First-principles data

According to r2SCAN, tetragonal NiPt₂ [I4/mmm, no. 139] has a theoretical density of 17.91 g/cm^3, a mean nearest-neighbour distance of 2.596 Å, a lattice parameter a of 2.745 Å, a unit cell dimension c of 11.05 Å and an average Pt-site bond length (12 nearest neighbors) of 2.728 Å. At the PBEsol level, tetragonal PdCd₂ [I4/mcm, no. 140] shows a theoretical density of 9.603 g/cm^3, a mean nearest-neighbour distance of 2.751 Å, a lattice parameter a of 6.371 Å, a unit cell dimension c of 5.645 Å and an average Cd-site bond length (15 nearest neighbors) of 3.203 Å. According to r2SCAN, hexagonal Nb₃Co₂Ga₃ [P6̄2m, no. 189] has a theoretical density of 8.315 g/cm^3, a mean nearest-neighbour distance of 2.591 Å, a lattice parameter a of 6.795 Å, a unit cell dimension c of 3.025 Å and an average Ga-site bond length (12 nearest neighbors) of 2.834 Å. According to r2SCAN, tetragonal Zr₅RuAl₄ [P4/mmm, no. 123] has a theoretical density of 5.812 g/cm^3, a mean nearest-neighbour distance of 2.930 Å, a lattice parameter a of 3.086 Å, a unit cell dimension c of 19.95 Å and an average distance from the Zr site to its first coordination shell of 3.042 Å. At the r2SCAN level, tetragonal InScCu₂O₂Te₂ [P4mm, no. 99] shows a theoretical density of 6.697 g/cm^3, a mean nearest-neighbour distance of 2.369 Å, a lattice parameter a of 3.860 Å, a unit cell dimension c of 9.555 Å and an average In-site bond length (4 nearest neighbors) of 2.263 Å. According to r2SCAN, Mg3RuGa3Ge2 [P-62m] has a theoretical density of 5.667 g/cm^3, a mean nearest-neighbour distance of 2.653 Å, a lattice parameter a of 7.264 Å, a unit cell dimension c of 3.389 Å and an average Ru-site bond length (9 nearest neighbors) of 2.611 Å. At the PBEsol level, orthorhombic ordered Ba₀.₇₅Ca₀.₂₅ [Pmm2, no. 25] shows a theoretical density of 3.552 g/cm^3, a mean nearest-neighbour distance of 4.178 Å, a lattice parameter a of 4.219 Å, a cell length b of 6.888 Å, a unit cell dimension c of 7.272 Å and an average Ca-site bond length (12 nearest neighbors) of 4.207 Å. At the r2SCAN level, HfSc3Ta4Ga4 [I4mm] shows a theoretical density of 9.497 g/cm^3, a mean nearest-neighbour distance of 2.804 Å, a lattice parameter a of 5.555 Å, a unit cell dimension c of 14.91 Å, an average distance between Sc and its 9 nearest neighbours of 3.015 Å and an average distance between Hf and its 9 nearest neighbours of 2.988 Å. At the r2SCAN level, rhombohedral ordered Na₀.₅Li₀.₅CoO₂ [R3̄m, no. 166] ((2+2) SL) shows a theoretical density of 5.109 g/cm^3, a mean nearest-neighbour distance of 1.991 Å, a lattice parameter a of 2.846 Å, a unit cell dimension c of 58.89 Å, an average distance between Li and its 6 nearest neighbours of 2.098 Å and an average distance between Na and its 6 nearest neighbours of 2.296 Å. According to r2SCAN, trigonal ordered KLaS₀.₅Se₁.₅ [P3m1, no. 156] has a theoretical density of 4.087 g/cm^3, a mean nearest-neighbour distance of 3.081 Å, a lattice parameter a of 4.386 Å, a unit cell dimension c of 15.24 Å and an average K-site bond length (6 nearest neighbors) of 3.353 Å. According to r2SCAN, orthorhombic ordered AlP₀.₂₅As₀.₅Sb₀.₂₅ [Pmm2, no. 25] has a theoretical density of 3.589 g/cm^3, a mean nearest-neighbour distance of 2.446 Å, a lattice parameter a of 4.066 Å, a cell length b of 8.151 Å, a unit cell dimension c of 5.731 Å and an average Al-site bond length (4 nearest neighbors) of 2.492 Å. At the r2SCAN level, cubic CaCdAl₄ [F4̄3m, no. 216] shows a theoretical density of 3.551 g/cm^3, a mean nearest-neighbour distance of 2.937 Å, a lattice parameter a of 7.868 Å and an average Cd-site bond length (16 nearest neighbors) of 3.299 Å. According to r2SCAN, tetragonal CaScPt₂Zn [I4̄m2, no. 119] has a theoretical density of 8.918 g/cm^3, a mean nearest-neighbour distance of 2.752 Å, a lattice parameter a of 4.094 Å, a unit cell dimension c of 12.01 Å and an average Ca-site bond length (16 nearest neighbors) of 3.408 Å. At the r2SCAN level, tetragonal Ti₂Ru₃IrAl₂ [I4̄m2, no. 119] shows a theoretical density of 9.658 g/cm^3, a mean nearest-neighbour distance of 2.613 Å, a lattice parameter a of 4.273 Å, a unit cell dimension c of 12.15 Å and an average Ir-site bond length (8 nearest neighbors) of 2.631 Å. According to r2SCAN, tetragonal MgAg₂SbS₄ [I4̄2m, no. 121] has a theoretical density of 4.147 g/cm^3, a mean nearest-neighbour distance of 2.491 Å, a lattice parameter a of 5.738 Å, a unit cell dimension c of 11.92 Å and an average Ag-site bond length (4 nearest neighbors) of 2.543 Å. At the HSE06+D3 level, YSeI [Pmmn] shows a theoretical density of 4.491 g/cm^3, a mean nearest-neighbour distance of 2.895 Å, a lattice parameter a of 4.225 Å, a cell length b of 5.612 Å, a unit cell dimension c of 9.194 Å and an average Se-site bond length (4 nearest neighbors) of 2.842 Å. At the r2SCAN level, tetragonal FrNa₂AsTe₄ [I4̄2m, no. 121] shows a theoretical density of 4.353 g/cm^3, a mean nearest-neighbour distance of 2.887 Å, a lattice parameter a of 8.200 Å, a unit cell dimension c of 9.693 Å and an average distance from the Te site to its first coordination shell of 2.568 Å. At the r2SCAN level, Co3PtAl4 [R3] shows a theoretical density of 7.835 g/cm^3, a mean nearest-neighbour distance of 2.402 Å, a lattice parameter a of 6.603 Å, a unit cell dimension c of 8.079 Å, an average distance between Pt and its 7 nearest neighbours of 2.538 Å and an average distance between Co and its 7 nearest neighbours of 2.491 Å. At the r2SCAN level, orthorhombic ordered Hg₀.₈Zn₀.₂S₀.₈Te₀.₂ [Imm2, no. 44] shows a theoretical density of 7.096 g/cm^3, a mean nearest-neighbour distance of 2.540 Å, a lattice parameter a of 4.194 Å, a cell length b of 4.200 Å, a unit cell dimension c of 29.86 Å and an average Hg-site bond length (4 nearest neighbors) of 2.628 Å. At the PBEsol level, tetragonal KAlSe₂ [I4/mcm, no. 140] shows a theoretical density of 3.660 g/cm^3, a mean nearest-neighbour distance of 2.619 Å, a lattice parameter a of 7.966 Å, a unit cell dimension c of 6.406 Å and an average K-site bond length (10 nearest neighbors) of 3.353 Å. According to r2SCAN, Ti4VIr3 [I4/mmm] has a theoretical density of 11.60 g/cm^3, a mean nearest-neighbour distance of 2.657 Å, a lattice parameter a of 4.355 Å, a unit cell dimension c of 12.37 Å and an average V-site bond length (8 nearest neighbors) of 2.646 Å. At the HSE06 level, tetragonal Au₂CdI₄ [P4̄2m, no. 111] shows a theoretical density of 6.334 g/cm^3, a mean nearest-neighbour distance of 2.811 Å, a lattice parameter a of 6.515 Å, a unit cell dimension c of 6.263 Å and an average Au-site bond length (4 nearest neighbors) of 2.809 Å. According to r2SCAN, rhombohedral InBAl₃N₅ [R3m, no. 160] has a theoretical density of 4.374 g/cm^3, a mean nearest-neighbour distance of 1.804 Å, a lattice parameter a of 3.083 Å, a unit cell dimension c of 38.27 Å and an average B-site bond length (4 nearest neighbors) of 1.767 Å. According to r2SCAN, tetragonal MgZn₂WP₄ [I4̄2m, no. 121] has a theoretical density of 4.494 g/cm^3, a mean nearest-neighbour distance of 2.351 Å, a lattice parameter a of 5.634 Å, a unit cell dimension c of 10.77 Å and an average P-site bond length (4 nearest neighbors) of 2.408 Å. At the r2SCAN level, monoclinic Ba₃Pt₃Al₂ZnIn₃ [Cm, no. 8] shows a theoretical density of 7.551 g/cm^3, a mean nearest-neighbour distance of 2.863 Å, a lattice parameter a of 7.824 Å, a cell length b of 13.56 Å, a unit cell dimension c of 6.595 Å and a lattice angle β of the conventional cell of 113.3 deg. According to HSE06, tetragonal Sr₂ScAgO₄ [P4/mmm, no. 123] has a theoretical density of 4.802 g/cm^3, a mean nearest-neighbour distance of 2.171 Å, a lattice parameter a of 4.020 Å, a unit cell dimension c of 8.389 Å and an average Sr-site bond length (8 nearest neighbors) of 2.764 Å. According to r2SCAN, rhombohedral Cd₄PbS₄Se [R3m, no. 160] has a theoretical density of 5.188 g/cm^3, a mean nearest-neighbour distance of 2.592 Å, a lattice parameter a of 4.194 Å, a unit cell dimension c of 54.45 Å and an average Pb-site bond length (4 nearest neighbors) of 2.914 Å. At the HSE06 level, orthorhombic Y₂Se₃ [Fddd, no. 70] shows a theoretical density of 4.740 g/cm^3, a mean nearest-neighbour distance of 2.846 Å, a lattice parameter a of 8.240 Å, a cell length b of 11.52 Å, a unit cell dimension c of 24.48 Å and an average distance between Y and its 6 nearest neighbours of 2.861 Å. In the lab, Y2Se3 (Fddd) shows a density of 5.13 g/cm³. At the r2SCAN level, BaZnIn3 [I-4m2] shows a theoretical density of 6.492 g/cm^3, a mean nearest-neighbour distance of 3.042 Å, a lattice parameter a of 4.819 Å, a unit cell dimension c of 12.05 Å and an average distance from the In site to its first coordination shell of 2.878 Å. According to r2SCAN, WC-type ZrSe has a theoretical density of 7.021 g/cm^3, a mean nearest-neighbour distance of 2.750 Å, a lattice parameter a of 3.579 Å, a unit cell dimension c of 3.628 Å and an average Zr-site bond length (6 nearest neighbors) of 2.750 Å. According to r2SCAN, tetragonal LiHg₂BSe₄ [I4̄, no. 82] has a theoretical density of 6.609 g/cm^3, a mean nearest-neighbour distance of 2.282 Å, a lattice parameter a of 5.730 Å, a unit cell dimension c of 11.25 Å and an average Li-site bond length (4 nearest neighbors) of 2.493 Å. According to PBEsol, monoclinic Ga₂AlB₃N₂Sb₄ [Cm, no. 8] has a theoretical density of 5.630 g/cm^3, a mean nearest-neighbour distance of 1.982 Å, a lattice parameter a of 18.54 Å, a cell length b of 3.406 Å, a unit cell dimension c of 6.911 Å and a lattice angle β of the conventional cell of 105.2 deg.